Computed values

crystal, symmetry, case, method, remark, emission linewidth at 300 K for hole capture by the -2 charge state [eV]
GeSb4S7, "P21/m, monoclinic", "Ho_Sb center, site 2e at 0.85 0.25 0.45", r2SCAN+rVV10 with HSE06 band edges, further charges may be stable, 0.35